cubic indium(III) oxide, interstitial Co diffusion, path: the lowest for long-range travel, charge +2 | r²SCAN (remark: a rival form or path lies close; the supercell may bias an open shell's anisotropy; a doubtful electronic state; it may have changed its form; not checked against measurements) | migration barrier at +2% biaxial strain in the (001) plane in the most favourable orientation: 0.558 eV